DFT results

L12 TaAl3 by GGA-PBEsol → electronic DOS in a window of about ±0.2 eV centered on the Fermi energy 0.547 states/eV per atom, Fermi-surface average of v_F 5.698 10⁵ m/s
orthorhombic LaYFe2Ge2Si4 (space group #38) by HSE → theoretical VBM–CBM gap 0.0 eV